DFT results

La5Si3 (space group I4/mcm), +3.6% shear strain between [100] and [001] / r²SCAN+D3(BJ) / mean density of states in a window of roughly ±0.4 eV centred on E<sub>F</sub> 0.882 states/eV per atom / elastic strain energy 3.282 meV atom⁻¹ / shear stress 1.066 GPa
MgZn4CdS6 (space group C2) / PBE+D3 / theoretical VBM–CBM gap 2.10 eV
NaLaZr2O6 (space group Pmma), +3.6% biaxial strain in the (010) plane / AM05 / theoretical smallest direct gap 3.489 eV
Fe<sub>5</sub>CoB<sub>6</sub> (space group Amm2), +3.6% biaxial strain in the (100) plane, other dimensions held / WC / net magnetization 0.70 μB/atom
VNbO<sub>4</sub> (space group Cmmm), on the lattice of TaNbO4 / PBE / net magnetization 0.30 μB/atom
Rb<sub>2</sub>TaNbO<sub>6</sub> (space group Pmm2) / PBE / effective mass of electrons 0.55 m₀
BiSbSeTe2 (space group R3m) / PBEsol+D3(BJ) / volume 29.8 Å³/atom
B3P2N (space group Cmc21) / GFN1-xTB (tight binding) / v<sub>L</sub> (polycrystal) 11.78 km s⁻¹ / v<sub>t</sub> (polycrystal) 7.347 km s⁻¹ / Debye temperature Θ<sub>D</sub> from the average sound velocity 1124 K
ZrScInC (space group P-6m2), -3% biaxial strain in the (10-10) plane / PBEsol / mean density of states in a window of roughly ±0.2 eV centred on E<sub>F</sub> 0.590 states/eV per atom / elastic strain energy 25.21 meV atom⁻¹ / mean in-plane stress σ<sub>∥</sub> (positive = tensile) -7.759 GPa
Sc<sub>2</sub>TaNbO<sub>8</sub> (space group Pnc2) / MACE-MPA-0 (machine-learned potential) / incompressibility 186 GPa
GaScAl<sub>2</sub>O<sub>6</sub> (space group Pmma), Pmma order with 67% unlike pairs / LDA (remark: doubtful: it includes the strain energy of another functional's geometry) / energy relative to the Imm2 ordering 12.64 meV atom⁻¹
CuZn<sub>2</sub>GaS<sub>4</sub> (space group I-42m), -1% uniaxial strain along [001] / PET-MAD-S 1.6+D3(BJ) (machine-learned potential) / elastic strain energy 0.293 meV atom⁻¹ / uniaxial normal stress (compression negative) -0.505 GPa
RuNiCuAl (space group P4mm) / r2SCAN / mean density of states in a window of roughly ±0.2 eV centred on E<sub>F</sub> 0.936 states/eV per atom / mean Fermi velocity ⟨v<sub>F</sub>⟩ 2.723 10⁵ m/s
TiWO<sub>5</sub> (space group Cc), +2.4% biaxial strain in the (100) plane / PET-MAD-S 1.6 (machine-learned potential) / volume 11.8 Å³/atom
ordered In<sub>0.5</sub>Al<sub>0.5</sub>Sb (space group P-4m2), +0.8% uniaxial strain along [001] / PBE+D4 / theoretical VBM–CBM gap 0.50 eV
ZnSiN<sub>2</sub> (space group R3m) / PBE (remark: doubtful) / average electronic part of the relative permittivity 6.368